First-principles data

When the gas-phase dissociation Hf(O)H2⁺ (rearranged) → HfH2⁺ + O is calculated with ωB97M-V//ωB97X-D3(BJ) (remark: not checked against measurements), the dissociation energy at 0 K is 7.53 eV.

We ran ωB97M-V//ωB97X-D3(BJ) on the gas-phase dissociation AlF3(OMe2)⁻ (in loosely held pieces) → AlF3⁻ + Me2O (remark: not checked against measurements; the ion is at best metastable; a dipole-bound anion wouldn't show in this basis) and found that its dissociation energy at 0 K is 0.25 eV.

We ran ωB97M-V//ωB97X-D3(BJ) on the gas-phase dissociation CH2BrI⁻ (in loosely held pieces) → CHBrI⁻ + H (remark: not checked against measurements) and found that its dissociation energy at 0 K is 3.44 eV.

We ran ωB97M-V//ωB97X-D3(BJ) on the gas-phase dissociation WFCl⁺ → WCl⁺ + F (remark: not checked against measurements) and found that its dissociation energy at 0 K is 5.66 eV.

We ran ωB97M-V//ωB97X-D3(BJ) on the gas-phase dissociation ZrClI⁻ → ZrCl + I⁻ (remark: not checked against measurements; a ground state's spin is unsure) and found that its dissociation energy at 0 K is 2.54 eV.

When the gas-phase dissociation TiF3(NH3)⁻ (in loosely held pieces) → TiF3⁻ + NH3 is calculated with ωB97M-V//ωB97X-D3(BJ) (remark: not checked against measurements; a ground state's spin is unsure; spin-contaminated), the dissociation energy at 0 K is 0.22 eV.

When the gas-phase dissociation Ru(CO)3(py)⁺ → Ru(CO)2(py) + CO⁺ (py: pyridine) is calculated with ωB97M-V//ωB97X-D3(BJ) (remark: not checked against measurements), the dissociation energy at 0 K is 9.62 eV.

When the gas-phase dissociation In(C5Me5)⁻ → In + C5Me5⁻ is calculated with ωB97M-V//ωB97X-D3(BJ) (remark: not checked against measurements; the ion is at best metastable), the dissociation energy at 0 K is 1.28 eV.